Task: estimate the r²SCAN result for the recoil ejection of HF from the surface of α-cristobalite SiO2(101) with 4.9 ≡Si–OH per nm² and 3.7 added HF per nm² (outward-normal kick to the whole HF, not covalently bound, F 0.45 Å below the topmost atom, 1.63 nm² surface cell at 0 K).
Answer: F–H distance inside the group before the recoil kick 1.01 angstrom, H-O distance at its nearest contact with the surface (before the kick) 1.40 Å, net charge of the group from Bader analysis before the impulse -0.06 e and q_Bader of the kicked F (before the kick) -0.83 e